Simulation summary

DFT (LDA) gives Cl1 P1 Se1 (space group P21/m) a B_0 of 34 GPa.